Simulation summary

| Compound | System | Theory | Result |
|---|---|---|---|
| gaseous InMe(OiPr) | name: isopropoxo(methyl)indium | ωB97M-V//ωB97X-D3(BJ) | In 5s share of the orbital emptied by vertical ionization 32 %; In 5p share of the orbital emptied by vertical ionization 25 %; C 2p share of the orbital emptied by vertical ionization 19 %; O 2p share of the orbital emptied by vertical ionization 12 %; share of the orbital emptied by vertical ionization that lies outside the free atoms' occupied shells 7 %; root-mean-square radius of the orbital emptied by vertical ionization 2.0 Å |
| gaseous In(OH)2 | name: dihydroxoindium | ωB97M-V//ωB97X-D3(BJ) | In 5s share of the orbital emptied by vertical ionization 45 %; O 2p share of the orbital emptied by vertical ionization 33 %; In 5p share of the orbital emptied by vertical ionization 15 %; share of the orbital emptied by vertical ionization that lies outside the free atoms' occupied shells 6 %; root-mean-square radius of the orbital emptied by vertical ionization 1.9 Å |
| gaseous InCl2(NMe3) | name: dichloro(trimethylamine)indium | ωB97M-V//ωB97X-D3(BJ) | In 5s share of the orbital emptied by vertical ionization 39 %; Cl 3p share of the orbital emptied by vertical ionization 24 %; In 5p share of the orbital emptied by vertical ionization 22 %; N 2p share of the orbital emptied by vertical ionization 4 %; share of the orbital emptied by vertical ionization that lies outside the free atoms' occupied shells 6 %; root-mean-square radius of the orbital emptied by vertical ionization 2.0 Å |
| gaseous InMeF | name: fluoro(methyl)indium | ωB97M-V//ωB97X-D3(BJ) | In 5s share of the orbital emptied by vertical ionization 36 %; In 5p share of the orbital emptied by vertical ionization 24 %; C 2p share of the orbital emptied by vertical ionization 22 %; F 2p share of the orbital emptied by vertical ionization 7 %; share of the orbital emptied by vertical ionization that lies outside the free atoms' occupied shells 7 %; root-mean-square radius of the orbital emptied by vertical ionization 1.9 Å |
| gaseous InMe(hfac) | name: (hexafluoroacetylacetonato)(methyl)indium | ωB97M-V//ωB97X-D3(BJ) | In 5s share of the orbital emptied by vertical ionization 34 %; In 5p share of the orbital emptied by vertical ionization 28 %; C 2p share of the orbital emptied by vertical ionization 22 %; O 2p share of the orbital emptied by vertical ionization 6 %; share of the orbital emptied by vertical ionization that lies outside the free atoms' occupied shells 6 %; root-mean-square radius of the orbital emptied by vertical ionization 2.0 Å |